{"formula": "A-type lanthanum oxide", "case": "defect pair of fluorine incorporated on the oxygen sublattice and nitrogen incorporated on the oxygen sublattice (F_O–N_O), charge -2, at a 6-fold site of O and a 4-fold site of O, C1 symmetry, local vibrational mode: the only one", "xc": "PBEsol at r²SCAN's lattice", "remark": "its lab check passed, but had no case like this; may lie within the host's longitudinal optical band", "harmonic wavenumber (70-site cell, one k-point) [cm-1]": 565}
{"formula": "bare monoclinic ZrO2(001)", "case": "ordered monolayer of the carboxylic acid C9H18O2 (R-COOH → RCOO* + H*, R = octyl, H* on a surface anion), 3.73 molecules per nm², 1 per cell", "xc": "r²SCAN+rVV10 on rev-vdW-DF2 geometries", "remark": "not checked against measurements; the surface may rebuild to a lower form; includes a rearrangement of the surface", "reaction energy per molecule (from the uncoated surface and the gas, negative if favourable) [eV]": -3.09}
{"formula": "amorphous In-Zn oxide (In:Zn = 1:5)", "case": "O atom (bonded to 1 In and 3 Zn; 3.03 Å from the defect) at an O vacancy (charge +2; the missing O was bonded to 2 In and 2 Zn; nearest metals In at 2.2 Å, Zn at 2.2 Å, In at 2.4 Å, Zn at 2.5 Å and Zn at 3.2 Å)", "xc": "r2SCAN", "remark": "not checked against measurements; a learned potential made the glass; the structure isn't a minimum in HSE06; without the cell's charged background, about 0.2 eV higher per unit of positive charge; with the core hole its sign may differ", "initial-state O 1s binding-energy shift (relative to its element's mean in the defect-free film) [eV]": -0.09, "initial-state O 1s binding-energy shift (relative to the same atom without the defect) [eV]": 0.34}
{"formula": "diamond cubic silicon", "sg": "Fd-3m, cubic", "case": "defect pair of gold at a substitutional site and a chromium interstitial defect (Au_Si–Cr_i), S = 3/2 center, net charge 0, symmetry ~C3v", "xc": "r²SCAN on HSE06 geometries", "remark": "may be spin-contaminated; sensitive to the k-mesh", "net spin on all the Au atoms [electrons]": -0.18, "net spin on all the Cr atoms [electrons]": 3.41, "net spin on all the Si atoms [electrons]": -0.22}
{"formula": "gallium arsenide (GaAs)", "sg": "F-43m, cubic", "case": "Cu_i at the core of the undissociated screw dislocation, Burgers vector 1/2⟨110⟩, line along ⟨110⟩, core structure: glide set, reconstructed with a double period, one defect per 16.0 Å of line", "xc": "r2SCAN", "distance from Cu to its nearest atom (in the bulk, charge +1) [Å]": 2.50, "Löwdin charge of Cu (in the bulk, charge +1) [e]": 0.84}
{"formula": "solid Fe(C12H28N2)Cl2 (C12H28N2 has SMILES CN(CCN(C)C(C)(C)C)C(C)(C)C)", "case": "C2/c molecular crystal with 2 formula units in the primitive unit cell", "xc": "r²SCAN+rVV10//rev-vdW-DF2", "remark": "the same calculation in rev-vdW-DF2 missed its lab check on differences between like compounds", "static sublimation energy (no vibrations) [kJ/mol]": 150.7, "sublimation enthalpy at 298 K (estimated as the static energy minus 2RT) [kJ/mol]": 145.8}
{"formula": "parallel-stacked AlSe bilayer (GaSe structure) along the AbbA BccB → AbbA CaaC sliding path", "case": "registry given bottom first, anions in caps", "xc": "optB86b-vdW", "remark": "not checked against measurements; sensitive to the choice of valence shells", "interlayer binding energy [meV/Å²]": 18.88, "sliding barrier [meV per unit cell]": 13.25, "sliding barrier per area [meV/Å²]": 1.088, "peak interlayer shear stress [MPa]": 252}
{"formula": "monoclinic gallium oxide", "case": "defect pair of hafnium incorporated on the gallium sublattice and magnesium incorporated on the gallium sublattice (Hf_Ga–Mg_Ga), charge +1, spin 1/2, on the Ga site with 6 O at a mean 2.00 Å and the Ga site with 6 O at a mean 2.00 Å, about C1 symmetry, nucleus: O with 3 Ga at 1.85 to 1.93 Å, 2.75 Å from the atom with the most spin", "xc": "PBEsol on HSE06 geometries", "isotropic ¹⁷O hyperfine coupling a [MHz]": -3.84, "axial ¹⁷O hyperfine coupling b (A∥ = a + 2b) [MHz]": -10.1, "quadrupole coupling eQVzz/h of ¹⁷O [MHz]": 5.84, "net spin on the atom (in its Voronoi cell) [electrons]": 0.062}
{"formula": "AlAs(110) clean surface", "case": "neutral Be atom on Al's site, slab model with a 1.36 nm² lateral cell", "xc": "RPBE//r²SCAN+rVV10", "remark": "r2SCAN+rVV10 missed its lab check; may include the trapping of the dopant's carrier", "segregation energy from the sixth atomic layer to the top atomic layer (negative if favourable) [eV]": -0.13, "segregation energy from the sixth atomic layer to the second atomic layer (negative if favourable) [eV]": 0.11, "segregation energy from the sixth atomic layer to the third atomic layer (negative if favourable) [eV]": 0.02, "segregation energy from the sixth atomic layer to the fourth atomic layer (negative if favourable) [eV]": 0.00}
{"formula": "alpha-gallium nitride", "case": "defect pair of lithium incorporated on the gallium sublattice and a lithium interstitial defect (Li_Ga–Li_i), most stable configuration of each charge state", "xc": "DD-r²SCAN", "remark": "not checked against measurements", "relaxation volume (charge -1, Fermi level at the valence band top) [Å³]": 3.9, "relaxation volume (charge -1, Fermi level at the conduction band bottom) [Å³]": -2.2, "slope of the formation energy with tensile biaxial strain in the (001) plane (charge -1, Fermi level at the valence band top) [meV/%]": -81, "slope of the formation energy with tensile strain under uniaxial stress along [100] (charge -1, Fermi level at the valence band top, minimum over orientations) [meV/%]": -37, "slope of the formation energy with tensile strain under uniaxial stress along [100] (charge -1, Fermi level at the valence band top, maximum over orientations) [meV/%]": -9}
{"formula": "gaseous PH(NHMe)2", "case": "name: bis(methylamino)phosphine", "xc": "G0W0@ωB97X-D3(BJ)//ωB97X-D3(BJ)", "binding energy of occupied level 1 (counted from the highest, with levels of like energy grouped) [eV]": 8.9, "binding energy of occupied level 2 (counted from the highest, with levels of like energy grouped) [eV]": 9.2, "binding energy of occupied level 3 (counted from the highest, with levels of like energy grouped) [eV]": 10.0, "binding energy of occupied level 4 (counted from the highest, with levels of like energy grouped) [eV]": 13.1, "binding energy of occupied level 5 (counted from the highest, with levels of like energy grouped) [eV]": 13.2, "binding energy of occupied level 6 (counted from the highest, with levels of like energy grouped) [eV]": 14.3}
{"formula": "HfO2 (polar orthorhombic Pca2₁) doped with Sc on 6.25% of the cation sublattice and charge-balanced by vacancies on 1.56% of O sites", "case": "coherent with the (001) plane of the polar phase at +3% biaxial strain, in its own most stable orientation, one SQS supercell (Hf30Sc2O63)", "xc": "PBEsol", "remark": "not checked against measurements", "computed band gap (counting any defect levels) [eV]": 3.62}
{"formula": "zinc-blende Si0.5Ge0.5", "case": "iron incorporated on the silicon sublattice (Fe_Si), an ordered alloy, charge 0, spin 2, about C3v symmetry, nucleus: Ge with 4 Si at 2.39 to 2.40 Å, 6.06 Å from the atom with the most spin, mean of 6 alike", "xc": "r²SCAN on HSE06 geometries", "remark": "a mean over unlike nuclei or directions; the isotropic part lacks core polarization", "isotropic ⁷³Ge hyperfine coupling a [MHz]": -1.59, "axial ⁷³Ge hyperfine coupling b (A∥ = a + 2b) [MHz]": -0.28}
{"formula": "HfF4(100)", "case": "ligand transfer F* + HI → I* + HF, which hands I to a top Hf atom (originally bonded to 6 F), periodic surface cell, 1.52 nm² in area", "xc": "rev-vdW-DF2//r²SCAN+rVV10", "remark": "r2SCAN+rVV10 missed its lab check on barriers; a lower path may exist", "activation barrier (from the adsorbed state) [eV]": 0.64, "transition-state energy (relative to the separated reactants) [eV]": 0.16, "reverse barrier (from the adsorbed products) [eV]": 0.12, "overall barrier (largest rise from any state to a later one, desorption included) [eV]": 0.90}
{"formula": "amorphous Ga-Zn-O with Ga:Zn = 5:1", "case": "Ga atom (bonded to 5 O; 1.99 Å from the defect) at an O vacancy with two H 2.7 and 4.2 Å away (charge +2; as one H on metal and a hydroxyl; the missing O was bonded to 3 Ga; the metals nearest to the vacant site are Ga at 2.0 Å, Ga at 2.1 Å, Ga at 2.4 Å, Ga at 2.8 Å and Ga at 3.4 Å)", "xc": "r2SCAN", "remark": "such values missed their lab check; a learned potential made the glass", "quadrupole coupling C_Q of ⁷¹Ga [MHz]": -10.8, "field-gradient asymmetry η": 0.45}
{"formula": "Si vacancy with added 2 H near the interface of HfO2/SiO2 on Si(001)", "case": "distance from interface 1 3.0 Å, within Si, upper (001) face adjoining SiO2", "xc": "HISS", "remark": "one site in one model; a nearby site is lower; a lower state of another sort isn't counted; not checked against measurements", "passivation reaction energy (negative if exothermic) exchanging atoms with H2 molecules (Fermi level at mid-gap of Si) [eV]": -2.18}
{"formula": "the reaction CCCH2CH2CHO* + O* → CCCH2CH2CO* + OH* on Ir(100)", "xc": "harmonic transition-state theory on rev-vdW-DF2", "remark": "this method missed its lab check on barriers", "log10 of the forward rate constant in s⁻¹ (200 °C, per site at unit coverages)": 8.3, "log10 of the forward rate constant in s⁻¹ (300 °C, per site at unit coverages)": 9.1, "log10 of the forward rate constant in s⁻¹ (400 °C, per site at unit coverages)": 9.7, "log10 of the backward rate constant in s⁻¹ (300 °C, per site at unit coverages)": 2.6}
{"formula": "monoclinic HfO2", "sg": "P21/c", "case": "Ca on Hf's site next to N on O's site, charge 0, spin 1/2, on the O site with 3 Hf at a mean 2.08 Å, about C1 symmetry, nucleus: O with 4 Hf at 2.15 to 2.27 Å, 3.6 Å from the atom with the most spin", "xc": "r²SCAN on HSE06 geometries", "quadrupole coupling eQVzz/h of ¹⁷O [MHz]": -0.81, "net spin on the atom (in its Voronoi cell) [electrons]": 0.005}
{"formula": "amorphous ZrF4", "case": "reaction Zr* + 4 F* + 2 CO(g) → Zr vacancy + ZrF4(CO)2(g) at a top Zr atom (originally bonded to 6 F), 1.39 nm² cell", "xc": "RPBE//r²SCAN+rVV10", "remark": "not checked against measurements; one site of one small amorphous model", "overall reaction energy per atom removed [eV]": 1.20}
{"formula": "Ru(0001) surface with a monolayer of hydrogen adsorbed at fcc hollow sites", "case": "C atom (in a molecule with no bond to the surface; bonded to H and 2 C; one of 5 alike) of intact adsorbed benzaldehyde, surface concentration Γ = 0.99 nm⁻²", "xc": "PBEsol ΔSCF on r²SCAN+rVV10 geometries", "remark": "its lab check passed, but had no case like this; a charge-transfer final state, so the main line may lie higher", "core-level C 1s binding energy (from the Fermi level, calibrated to one measured line) [eV]": 284.06}
{"formula": "bare MgO (100) substrate", "case": "F atom (bonded to 5 Mg of the surface) of reacted hexafluorobutadiene (split into C4F5 (on Mg and O) and F (on Mg)), surface concentration Γ = 0.71 nm⁻²", "xc": "PBEsol ΔSCF on r²SCAN+rVV10 geometries", "remark": "not checked against measurements; other products may be lower", "core-level F 1s binding-energy shift (relative to F bonded to C in gaseous C4F6, F-C 1.31 Å) [eV]": -4.51}
{"formula": "rutile germanium dioxide", "case": "osmium incorporated on the germanium sublattice (Os_Ge), charge +1, spin 3/2, about D2h symmetry, nucleus: Ge with 6 O at 1.87 to 1.95 Å, 3.48 Å from the atom with the most spin, mean of 4 alike", "xc": "DD-PBE0 on HSE06 geometries", "remark": "the ground state is unsure; the isotropic part lacks core polarization", "isotropic ⁷³Ge hyperfine coupling a [MHz]": -1.21, "axial ⁷³Ge hyperfine coupling b (A∥ = a + 2b) [MHz]": -0.14}
{"formula": "Ge(110) surface with each topmost Ge atom bonded to one F atom", "case": "etch step (*Ge)(*GeF)GeF2 + H2O(g) → (*Ge)GeF2(OH) + *GeHF (H2O breaking the Ge-Ge chain bond; once the site has reacted with 1 F2), simulation box with 1.36 nm² in-plane area", "xc": "HSE06-D3(BJ)//r²SCAN+rVV10 with a ωB97M-V cluster correction", "remark": "not checked against measurements", "adsorption energy before reaction (negative if bound) [eV]": -0.67, "reaction energy (from the separated reactants to the product) [eV]": -0.53}
{"formula": "amorphous In-Zn-O with In:Zn = 1:3", "case": "O atom (bonded to 3 In and 1 Zn; to 2 In and 2 Zn without the defect; 3.13 Å from the defect) at an O vacancy holding one H (charge +1; as H on metal; the missing O was bonded to 3 In and 1 Zn; nearest metals In at 2.0 Å, In at 2.3 Å, Zn at 2.6 Å, In at 2.7 Å and In at 3.6 Å)", "xc": "HSE06 on r²SCAN geometries", "remark": "such values missed their lab check; a learned potential made the glass; the sign means little, as η is near 1", "quadrupole coupling C_Q of ¹⁷O [MHz]": -3.10}